Computed values

| crystal | symmetry | case | functional | remark | result |
|---|---|---|---|---|---|
| MgCdS2 | P4/mmm | (110) surface, 15.9 Å film | GGA-PBE | - | calculated smallest direct gap 1.281 eV |
| WGeSi(100) | No. 129 | thickness t = 6.5 Å | PET-MAD-S 1.6 (machine-learned potential) | - | surface energy 2.41 J/m2 |
| Ag₃Au | No. 194 | - | GGA-PBEsol | - | lattice constant a 5.728 Å; lattice constant c 4.706 Å |
| HgCd₄ZnS₆ | No. 6 | - | rev-vdW-DF2 | - | volume 25.0 Å³/atom |
| Ag₆LiKSe₄ | No. 8 | - | GGA-PBEsol | - | mean distance from K to its 18 nearest neighbours 3.767 Å; mean distance from Li to its 18 nearest neighbours 3.765 Å |
| C40 niobium disilicide(0001) | No. 181 | thickness t = 6.6 Å | GGA-PBE | - | surface energy 2.25 J/m2 |
| WSiC₂ | No. 160 | Al_Si, 1 of 7 replaced | optB88-vdW | doubtful: it includes the strain energy of another functional's geometry | substitution energy -0.40 eV |
| FeTaP(010) | No. 62 | thickness t = 7.1 Å | LDA | - | work function 4.87 eV |